Within HSE06, interstitial O$_{2}$ in a-InGaZnO with In:Ga:Zn = 2:1:3 (at a site beside a void where it rests at charge 0 as a triplet O2 molecule, with O bonded to no metal, and O bonded to Zn at 2.39 Å, Fermi level at the conduction band minimum, against O2 gas) (remark: a learned potential made the glass; not checked against measurements, and a related check on crystals missed; without dispersion; one site in one model) is found to have an E^f (q = -2) of 0.11 eV.
CH$_{2}$OH adsorbed on Ru(10-15) precovered with 1.2 chd per nm² (1.69 nm² cell, chd: 1,3-cyclohexadiene) was studied in r²SCAN+rVV10//rev-vdW-DF2 (remark: the same calculation in rev-vdW-DF2 missed its lab check on clean surfaces), where its ΔE$_{f}$ (vs. CH$_{4}$(g), H$_{2}$O(g), H$_{2}$(g)) equals 0.71 eV.
Within r2SCAN, interstitial H near the interface of HfSiO4 on Si(001) (4.1 Å into the amorphous HfSiO4 from interface 2, the lower (001) face of Si against HfSiO4, bonded to 1 O at charge +1, bonded to 1 Hf + 1 Si at charge -1, Fermi level at the VBM of Si, against H2 molecules) (remark: one site in one model; includes a wider rearrangement of the stack; not checked against measurements) is found to have a defect formation energy E$_{f}$ for q = +1 of -0.32 eV.
SiHCl2 adsorbed on Si-terminated CoSi2(111) precovered with 0.7 iPr-dad per nm² (1.49 nm² cell, iPr-dad: 1,4-diisopropyl-1,4-diazabutadiene) was studied in rev-vdW-DF2 (remark: this method missed its lab check on clean surfaces), where its ΔE$_{f}$ (vs. HCl(g), SiH$_{4}$(g), H$_{2}$(g)) equals -2.87 eV.
Within rev-vdW-DF2, Ni(CH2CHCH2)Cp adsorbed on Ni-terminated δ-Ni2Si(100) (axes b < a < c) precovered with 5.7 CH3 per nm² (1.05 nm² cell) (remark: this method missed its lab check on clean surfaces) is found to have an E$_{f}$ vs. gas-phase Ni(CH2CHCH2)Cp of -0.64 eV.
the W_Hf substitutional defect near the interface of amorphous HfO$_{2}$ on 1L WS$_{2}$ (2.2 Å into the amorphous HfO2 from interface 1, at a site bonded to 7 O, Fermi level at the VBM of monolayer WS2, against bcc W and hcp Hf) was studied in HSE06+D3(BJ) (remark: one site in one model; not converged with the cell's size; its depth differs with its charge; a hybrid's energy for a metal is a doubtful reference; not checked against measurements), where its defect formation energy E$_{f}$ for q = +2 equals 2.27 eV and its defect formation energy E$_{f}$ for q = +1 equals 4.03 eV.
CH$_{2}$CH$_{2}$I adsorbed on a (111) iridium surface already carrying 3.1 acetylacetonate groups per square nanometer (1.61 nm² cell, acac: acetylacetonate) was studied in optB88-vdW//rev-vdW-DF2 (remark: the same calculation in rev-vdW-DF2 missed its lab check on clean surfaces; the layer rearranges into a higher form than its reference, and a lower one may exist; an adsorbed state may be short-lived; the layer has a lower arrangement that the search missed; the search may have missed a lower arrangement of the layer), where its ΔE$_{f}$ (vs. CH$_{4}$(g), HI(g), H$_{2}$(g)) equals 1.12 eV.
SiH$_{2}$CH$_{3}$ on Si-terminated tetragonal MoSi$_{2}$(112) in the presence of preadsorbed bromine (6.5 × 10¹⁴ atoms/cm²) (1.24 nm² cell) was studied in optB88-vdW//rev-vdW-DF2 (remark: the same calculation in rev-vdW-DF2 missed its lab check on clean surfaces; the surface itself rearranges; the layer rearranges into a higher form than its reference, and a lower one may exist; the layer has a lower arrangement that the search missed), where its ΔE$_{f}$ (vs. CH$_{4}$(g), SiH$_{4}$(g), H$_{2}$(g)) equals 0.04 eV and its change in adsorption energy relative to the clean surface (positive = weaker binding) equals 0.70 eV.
Within optB88-vdW//rev-vdW-DF2, Al(CH3)2Cp adsorbed on Al/Cu-terminated η2-CuAl(001) (axes b < c < a) (remark: the same calculation in rev-vdW-DF2 missed its lab check) is found to have a formation energy (against Al(CH3)2Cp(g)) of -1.63 eV and an E$_{form}$ (ref. Al(s), CH$_{4}$(g), H$_{2}$(g)) of 5.21 eV.
Within HSE06, gallium on the hafnium site near the interface of a-HfO$_{2}$ on a-InGaZnO$_{4}$ (2.0 Å into the amorphous HfO2 from interface 2, at a site bonded to 6 O, Fermi level at the VBM of amorphous InGaZnO4, against α-Ga and hcp Hf) (remark: one site in one model; not converged with the cell's size; a hybrid's energy for a metal is a doubtful reference; not checked against measurements) is found to have a defect formation energy E$_{f}$ for q = +1 of 5.24 eV.
Within r2SCAN, V_Si near the SiO$_{2}$/4H-SiC(11-20) interface (2.3 Å into the 4H-SiC from interface 1, at a site bonded to 4 C, Fermi level at the VBM of 4H-SiC, against Si) (remark: one site in one model; the defect moves or rebonds away from this site; its rebonding leaves an atom further out short of a bond; not checked against measurements) is found to have a defect formation energy E$_{f}$ for q = +2 of 4.46 eV and a defect formation energy E$_{f}$ for q = +1 of 5.20 eV.
nitrogen on the oxygen site near the interface of a-SiO$_{2}$ on a-InGaZnO$_{4}$ (6.5 Å into the amorphous InGaZnO4 from interface 1, at a site bonded to 1 Ga + 1 In + 1 Zn, Fermi level at the VBM of amorphous InGaZnO4, against N2 molecules and O2 molecules) was studied in r2SCAN (remark: one site in one model; not checked against measurements), where its defect formation energy E$_{f}$ for q = +2 equals 2.11 eV, its defect formation energy E$_{f}$ for q = 0 equals 4.61 eV and its defect formation energy E$_{f}$ for q = -1 equals 5.53 eV.